| crystal | symmetry | case | functional | remark | result |
|---|---|---|---|---|---|
| OH/H-terminated Ge(100)-(2×1) (one of each per dimer, all OH on the same side of the dimer row) | - | Mo atom (bonded to 2 O and 2 Cl, and to O of the surface) of intact adsorbed MoO2Cl2, at a coverage of 0.78/nm² | r2SCAN ΔSCF on r2SCAN+rVV10 geometries | its lab check passed, but had no case like this; its calibration, in a metal, may not carry over; less sure, as electrons probably drifted into a level that the hole pulls down; functionals disagree widely; less sure for a transition metal in a compound | Mo 3d5/2 binding energy (referenced to the vacuum level of the adsorbate-free surface, calibrated to one measured line) 236.20 eV |
| reaction Ru(cod)(CO)3* → Ru(cod)(CO)2* + CO* on Ru(0001) precovered with 7.5 O per nm² | - | 1.59 nm² cell, cod: 1,5-cyclooctadiene | optB88-vdW//rev-vdW-DF2 | the same calculation in rev-vdW-DF2 missed its lab check on clean surfaces' barriers; the barrier may be far too high, as the path may not begin at the reactant's lowest pose | transition-state level on the energy profile, with the gas-phase reactant as zero -2.46 eV |
| AlP | F-43m | in shear on (111) along [-1-12], other stresses relaxed | DFT-r2SCAN | past the first instability in r2SCAN | normal strain ε_n across the shear plane at γ = 28% 2.5 %; normal strain ε_n across the shear plane at γ = 31.5% 3.1 %; normal strain ε_n across the shear plane at γ = 32.9% 3.3 %; normal strain ε_n across the shear plane at γ = 35% 3.5 %; normal strain ε_n across the shear plane at γ = 38.5% 3.4 % |
| tetragonal HfO2 in P42/nmc with non-compensating O vacancies at 1.56% of the O sites | - | Hf32O63 supercell in its lowest-energy orientation, clamped to the 0% biaxially strained (001) plane of the polar phase | HSE06 on r2SCAN+rVV10 geometries | the same calculation in r2SCAN+rVV10 missed its lab check | relative energy (polar Pca2_1 film = 0) 77.6 meV per formula unit |
| 4H-carborundum | - | defect pair of a substitutional Al impurity at the Si site and a substitutional vanadium impurity at the Si site, 4H polytype, charge -1, spin 1/2, on the hexagonal site of Si and the quasi-cubic site of Si, about Cs symmetry, nucleus: Si with 4 C at 1.85 to 1.90 Å, 3.11 Å from the atom with the most spin, mean of 2 alike | r2SCAN on HSE06 geometries | the isotropic part lacks core polarization | ²⁹Si isotropic hf coupling (A_xx + A_yy + A_zz)/3 -28.5 MHz; axial component b of the ²⁹Si hyperfine tensor (A∥ = a + 2b) -1.80 MHz |
| hydroxylated monoclinic ZrO2(001), with 7.5 bridging OH per nm² | - | surface O atom (bonded to H and 2 Zr, and to Hf of the adsorbate; 0.2 Å above the adsorbate-free surface's top heavy atom) beside the adsorbed product of the step O-Hf(NEtMe)3* + H2O → O-Hf(NEtMe)2(OH)* + HNEtMe (earlier: Hf(NEtMe)4 binds at O-H and loses NEtMe as HNEtMe), coverage 0.93 per nm² | PBEsol ΔSCF on r2SCAN+rVV10 geometries | its lab check passed, but had no case like this; the product may have lower forms | O 1s binding energy (referenced to the vacuum level of the adsorbate-free surface, calibrated to one measured line) 537.08 eV; ΔE_B(O 1s) relative to the substrate line 1.95 eV |
| bare Ir(111) | - | band of the in-plane vibration of H bonded to three Ir (the 2nd highest in wavenumber of 3 such; one mode per cell) at the reacting site after the step SiH3* → SiH2* + H* (earlier: SiH4 dissociates at its bond to H), 1.0 nm² cell | DFT-PBEsol | such values missed their lab check in r2SCAN+rVV10; one H had left the Si atom beforehand, which the equation doesn't show; the product may have lower forms | harmonic vibrational frequency 510 cm⁻¹ |
| single Zr-for-Ta substitution 3.7 Å deep in the N-terminated ε-TaN(10-11) slab | - | - | rev-vdW-DF2 | - | vertical offset of Zr above the highest atoms of the clean substrate -3.68 angstrom; shift of Zr from its lattice site 0.02 angstrom; Zr–N nearest-neighbour distance 2.20 angstrom; Zr–Ta nearest-neighbour distance 2.94 angstrom; atoms-in-molecules (AIM) charge of zirconium 1.87 e; Δr_max (host atoms) 0.09 angstrom |